Calculated properties

binary-encounter-Bethe (BEB) theory on G0W0 levels//ωB97X-D3(BJ) gives gaseous BiOF (name: fluorooxobismuth) (remark: not checked against measurements) a k_ion (Maxwellian electrons, k_BT = 2 eV) of 1.6e-16 m³/s, a k_ion (Maxwellian electrons, k_BT = 3 eV) of 1.4e-15 m³/s, a k_ion (Maxwellian electrons, k_BT = 5 eV) of 9.3e-15 m³/s and a k_ion (Maxwellian electrons, k_BT = 10 eV) of 4.8e-14 m³/s.
binary-encounter-Bethe (BEB) theory on G0W0 levels//ωB97X-D3(BJ) predicts that gaseous GeHBr3 (name: tribromogermane) (remark: not checked against measurements) has a k_ion (Maxwellian electrons, k_BT = 2 eV) of 4.5e-16 m³/s, a k_ion (Maxwellian electrons, k_BT = 3 eV) of 4e-15 m³/s, a k_ion (Maxwellian electrons, k_BT = 5 eV) of 2.6e-14 m³/s and a k_ion (Maxwellian electrons, k_BT = 10 eV) of 1.3e-13 m³/s.
binary-encounter-Bethe (BEB) theory on G0W0 levels//ωB97X-D3(BJ) gives gaseous Hf(MeCp)Me (name: methyl(methylcyclopentadienyl)hafnium) (remark: not checked against measurements; spin-contaminated) a k_ion (Maxwellian electrons, k_BT = 2 eV) of 3e-15 m³/s, a k_ion (Maxwellian electrons, k_BT = 3 eV) of 1.3e-14 m³/s, a k_ion (Maxwellian electrons, k_BT = 5 eV) of 5.6e-14 m³/s and a k_ion (Maxwellian electrons, k_BT = 10 eV) of 2.2e-13 m³/s.
binary-encounter-Bethe (BEB) theory on G0W0 levels//ωB97X-D3(BJ) predicts that gaseous Mg(NH2)(NHtBu) (name: amido(tert-butylamido)magnesium) (remark: not checked against measurements) has a k_ion (Maxwellian electrons, k_BT = 2 eV) of 8.5e-16 m³/s, a k_ion (Maxwellian electrons, k_BT = 3 eV) of 5.6e-15 m³/s, a k_ion (Maxwellian electrons, k_BT = 5 eV) of 3.2e-14 m³/s and a k_ion (Maxwellian electrons, k_BT = 10 eV) of 1.5e-13 m³/s.